DFT results

Within HSE06 hybrid DFT, GdRbSeS [P2/m, no. 10] is found to have a V/N of 30 A^3/atom. Within PET-OMat-S (machine-learned potential), the Ti-Mo-Ni-Ga compound TiMoNiGa5 [Pmm2, no. 25] is found to have a V/N of 15 A^3/atom. Within r2SCAN+rVV10, the Fe-In-Sn-Pb compound Fe6In2SnPb3 [Imm2, no. 44] (remark: not the ground state) is found to have a V/N of 19 A^3/atom. epsilon-W2C was studied in AM05, where its V/N equals 12 A^3/atom. Within PET-MAD-S 1.6 (machine-learned potential), the Y-Pd compound Y3Pd [Cmcm, no. 63] (at a pressure of 6 GPa) is found to have a V/N of 25 A^3/atom. Within r2SCAN meta-GGA, ordered CdS0.6Te0.4 [Imm2, no. 44] (+0.75% isotropic strain within the (010) plane) is found to have a V/N of 29 A^3/atom. the Mg-Ga-Al compound MgGa6Al [P4/mmm, no. 123] (at a pressure of 7.5 GPa) was studied in r2SCAN+rVV10, where its V/N equals 16 A^3/atom. Ni2AgCu5 [Pmm2] was studied in PET-OMat-S (machine-learned potential), where its V/N equals 12 A^3/atom.